DFT results

At the LDA level, tetradymite-type Sb2SeTe2 in R-3m (remark: doubtful: it includes the strain energy of another functional's geometry) shows an enthalpy of formation of -0.2 eV/atom.
At the PET-OMat-S (machine-learned potential) level, Li2ScTiRh4 in R-3m shows an enthalpy of formation of -0.6 eV/atom.
At the rev-vdW-DF2 level, Pb3P2As4Cl4 in P3m1 shows an enthalpy of formation of -0.2 eV/atom.
At the PBE+U level, Gd2NiGa12 in P4/nbm shows an enthalpy of formation of -0.4 eV/atom.
According to PET-MAD-S 1.6 (machine-learned potential), zirconium pentatelluride in Cmcm (remark: doubtful: it includes the strain energy of another functional's geometry) has an enthalpy of formation of -0.6 eV/atom.
According to PBEsol, cubic hafnium(IV) oxide in Fm-3m has an enthalpy of formation of -3.6 eV/atom. As measured, HfO2 (monoclinic, P21/c) has a formation enthalpy of -1144.7 kJ/mol (298 K).
At the PBEsol level, In5SbAs4 in R3m shows an enthalpy of formation of -0.2 eV/atom.
According to PBE, HfWTi2O8 in Pmmm has an enthalpy of formation of -2.8 eV/atom.
According to PBE, HoTiFe8Co3 in Imm2 has an enthalpy of formation of -0.1 eV/atom.
At the PBEsol level, Fe4Co5Pt in Cmmm shows an enthalpy of formation of 0.1 eV/atom.
According to PBE, CuFeTa2O7 in C2 (remark: doubtful: it includes the strain energy of another functional's geometry) has an enthalpy of formation of -2.0 eV/atom.
At the PET-OMat-S (machine-learned potential) level, Pd2Au3In2Ge3 in P2/m shows an enthalpy of formation of -0.1 eV/atom.
At the LDA level, PdTeSe in P3m1 shows an enthalpy of formation of -0.4 eV/atom.
According to MACE-MPA-0 (machine-learned potential), Cd5HgS6 in P-3m1 has an enthalpy of formation of -0.4 eV/atom.
According to PBE, TaMoN2 in P-3m1 (remark: doubtful: it includes the strain energy of another functional's geometry) has an enthalpy of formation of -0.6 eV/atom.
At the PBE+U level, GdMnGe2O7 in Cmme shows an enthalpy of formation of -2.5 eV/atom.